CuNiF6 (P-1) by r2SCAN+U => formation enthalpy -1.7 eV per atom
BaLaTi2O5 (P4/mmm) by PBEsol+DMFT at 600 K, paramagnetic => DFT+DMFT mass enhancement factor 1.4, Sommerfeld constant per formula unit calculated within DMFT 12.7 mJ/(mol K²), maximum root-mean-square z component of the instantaneous local moment in DMFT 1.33 μB, largest dynamically screened local magnetic moment along a single axis in the paramagnetic phase (DMFT) 0.2 μB, DMFT bandgap Eg in the PM phase 0.0 eV
RbRuIO6 (Imma) by DFT-r2SCAN => ρ 5.24 g/cm^3, atomisation energy per atom 3.72 eV per atom
MoOsSi (Pnma) by DFT-r2SCAN => formation enthalpy -0.3 eV per atom
niobium sesquioxide (P4/m) by DFT-r2SCAN => atomic volume 12 Å^3/atom
BaAl2TiO6 (C2/m) by r2SCAN+rVV10 => atomic volume 13 Å^3/atom
Bi2S11 (P-1) by DFT-r2SCAN => ρ 3.58 g/cm^3, energy relative to competing phases 37 meV per atom, atomisation energy per atom 2.98 eV per atom
VCoBe2 (I4/mmm) by DFT-r2SCAN => atomic volume 10 Å^3/atom
Ba2CdP2 (Cmc21) by DFT-r2SCAN => high-frequency dielectric constant ε∞ (r2SCAN) 8.74
LaHBr (R-3m) by r2SCAN+rVV10 => ρ 5.01 g/cm^3, energy relative to competing phases -35 meV per atom, atomisation energy per atom 4.14 eV per atom, total density of states (TDOS) at EF 0.15 per eV per atom
NaCuFeF6 (C2/c) by DFT-PBE => magnetization M 0.4 μB/atom
LaB3O6 (C2/c) by DFT-r2SCAN => theoretical bandgap 5.4 eV
IrZnB (Fdd2) by DFT-PBE => ρ 11.75 g/cm^3, energy relative to competing phases 128 meV per atom, atomisation energy per atom 5.04 eV per atom, total density of states (TDOS) at EF 0.26 per eV per atom
BaCaGe (Pnma) by DFT-PBE => magnetization M 0.0 μB/atom
barium molybdate (Pnma), spin-paired calculation by DFT-HSE06 => formation enthalpy -2.5 eV per atom [observed: BaMoO4 (I41/a): formation enthalpy = -1507.5 kJ/mol (298 K)]
cubic perovskite AgNiF3, start: HSE06 by G0W0 from HSE06 => HSE06+G0W0 band gap 4.86 eV, smallest direct QP gap between same-spin bands from one-shot GW on HSE06 4.88 eV, spin splitting of the conduction band edge (HSE06+G0W0) 0.00 eV, splitting between majority- and minority-spin valence band edges in HSE06-based G0W0 0.00 eV